- YInGa2O6 (space group Cm, no. 8): SevenNet-l3i5 (machine-learned potential) V/N 12.8 Å3/atom
- BAl2N3 (space group Immm): DFT (LDA) V/N 7.2 Å3/atom